{"formula": "amorphous SiO2 with 4.1 OH/nm²", "case": "reaction Mo(CO)6 → Mo(CO)5* + CO at a full inhibitor layer of CF3COOH (bound by CF3COOH + OH* → C2O2F3* + H2O; 3.4 per nm²), less one molecule per cell,, surface cell area 1.45 nm², p = 10 Pa", "xc": "transition-state theory on ωB97M-V//r²SCAN+rVV10", "remark": "not checked against measurements; one patch of a glass that a learned potential made; the slab has a lower form; with estimated vibrations", "log₁₀ of the net reaction rate per surface site (s⁻¹) at 150 °C, side reactions ignored": -8.7, "log₁₀ of the net reaction rate per surface site (s⁻¹) at 250 °C, side reactions ignored": -7.1, "log₁₀ of the net reaction rate per surface site (s⁻¹) at 350 °C, side reactions ignored": -6.0}
{"formula": "InGaZnO4 in the amorphous state", "case": "Zn atom (with a share of the trapped electrons; neighbours O at 1.99, 2.00 and 2.02 Å; nearest metal Ga at 2.44 Å; 1.86 Å from the defect) at an O vacancy holding one H (charge -1; as H on metal; the missing O was bonded to 3 In and 1 Ga; nearest metals Ga at 1.5 Å, Zn at 1.9 Å, Ga at 2.2 Å, Zn at 3.2 Å and Ga at 3.3 Å)", "xc": "HSE06 ΔSCF on r²SCAN geometries", "remark": "not checked against measurements; a learned potential made the glass; metals trap two of the electrons, and in HSE06 such forms are almost never as stable as charge +1; without the cell's charged background, about 0.2 eV higher per unit of positive charge", "core-electron binding energy shift ΔCEBE of Zn 2p from the Zn mean in the defect-free film [eV]": -0.47}
{"formula": "gas-phase dissociative ionization e⁻ + AlMe2(NEt2) → AlMe(NEt2) + CH3⁺ + 2 e⁻", "xc": "ωB97M-V//ωB97X-D3(BJ)", "remark": "not checked against measurements", "minimum energy thermochemically required for the reaction at 0 K [eV]": 13.44}
{"formula": "gas-phase reaction Si2H6 → SiH4 + SiH2", "xc": "r²SCAN+rVV10//PBE0-D3(BJ)", "remark": "the same calculation in ωB97M-V missed its lab check", "298 K enthalpy of reaction [kJ/mol]": 248.4}
{"formula": "elementary step cyclo[C(CH)CHCHCHCH]* + O* -> cyclo[C(C)CHCHCHCH]* + OH* on the Ru(0001) surface", "xc": "rev-vdW-DF2", "length of the breaking C-H bond in the transition state [Å]": 1.45, "H-O bond length in the transition state (forming bond) [Å]": 1.26, "rigid-slab imaginary frequency at the first-order saddle point, given as a positive number [cm^-1]": 1564, "Bader charge on the adsorbate in the transition state (net) [e]": -1.39, "E_ZPE(TS) − E_ZPE(IS) [eV]": -0.14}
{"formula": "gaseous As2H4", "case": "name: diarsane", "xc": "B2GP-PLYP-D3(BJ)//ωB97X-D3(BJ)", "IP_vert [eV]": 8.98, "adiabatic ionization energy [eV]": 8.67}
{"formula": "homogeneous gas reaction in which IrCl(CO)3 oxidatively adds NH3 to afford IrH(NH2)Cl(CO)3", "xc": "ωB97M-V//ωB97X-D3(BJ)", "Eckart tunneling correction factor for the highest transition state at 100 °C": 5.3, "Eckart tunneling correction factor for the highest transition state at 200 °C": 2.5, "Eckart tunneling correction factor for the highest transition state at 300 °C": 1.8, "Eckart tunneling correction factor for the highest transition state at 400 °C": 1.5}
{"formula": "hydroxylated α-Al2O3(0001), with 15.3 bridging OH per nm²", "case": "reaction O-H* + WF6 → O-WF5* + HF (first ligand exchange), 1.37 nm² cell", "xc": "ωB97M-V//r²SCAN+rVV10", "remark": "not checked against measurements", "pre-reaction adsorption energy, negative when bound [eV]": -0.79, "net reaction energy including product desorption, from separated reactants to separated products [eV]": -0.56, "reaction energy ΔE, separated reactants → separated products, at the most favorable site found [eV]": -0.64, "product-complex energy relative to the separated reactants (products adsorbed, not yet desorbed) [eV]": -1.20, "product desorption energy [eV]": 0.64}
{"formula": "O3 adsorbed on Cl-terminated Ge(100)-(2×1) with one Cl per dimer atom", "case": "adsorbed without dissociation, 0.78/nm²", "xc": "r²SCAN+rVV10", "remark": "distant slab atoms move, so it may depend on the cell's size; at best metastable, as a reacted form is lower in r2SCAN+rVV10; a bond of the surface opens", "surface preparation energy (distortion to the adsorption geometry) [eV]": 3.01, "distortion energy of the adsorbate, E_dist,ads [eV]": 1.56, "interaction term of the adsorption energy, with adsorbate and surface in their deformed geometries [eV]": -6.10, "adsorption energy contribution from nonlocal vdW correlation [eV]": -0.24, "ΔZPE of adsorption [eV]": 0.03, "largest harmonic wavenumber of the adsorbed species [cm^-1]": 814}
{"formula": "metal–ferroelectric–metal stack (P4mm BaTiO3 (001) film, RuAl (001) electrodes with Ru termination, short-circuited)", "case": "16 cation planes thick, ending in TiO2 below and BaO above, CsCl-type RuAl strained to fit the film, abrupt single-domain model, polarized toward the top interface, planes counted from the interface that the polarization points away from", "xc": "r²SCAN+rVV10", "remark": "not checked against measurements; the electrode is strained by up to 5.9%", "DOS at the Fermi level in cation layer 7 [per eV per cation]": 0.00018, "DOS at the Fermi level in cation layer 8 [per eV per cation]": 4.4e-06, "DOS at the Fermi level in cation layer 9 [per eV per cation]": 0.00049, "DOS at the Fermi level in cation layer 10 [per eV per cation]": 2.3e-05, "DOS at the Fermi level in cation layer 11 [per eV per cation]": 0.0033, "DOS at the Fermi level in cation layer 12 [per eV per cation]": 0.00018}
{"formula": "net reaction Mo(C6H6)2(g) + 2SiCl4(g) + 4H2(g) = MoSi2(s) + 2C6H6(g) + 8HCl(g)", "xc": "r²SCAN+rVV10//rev-vdW-DF2", "remark": "this method missed its lab check, putting depositions too far uphill", "ΔEel for the reaction [eV]": 3.32, "Gibbs free energy of reaction at 200 °C and 1 bar partial pressure of each gas [eV]": 1.02, "Gibbs free energy of reaction at 300 °C and 1 bar partial pressure of each gas [eV]": 0.53, "Gibbs free energy of reaction at 400 °C and 1 bar partial pressure of each gas [eV]": 0.05}
{"formula": "the gas-phase dissociative electron attachment e⁻ + SnCl(OEt) → SnCl⁻ + OEt", "xc": "ωB97M-V//ωB97X-D3(BJ)", "remark": "not checked against measurements; a structure keeps a stray imaginary mode", "minimum energy thermochemically required for the reaction at 0 K [eV]": 2.07}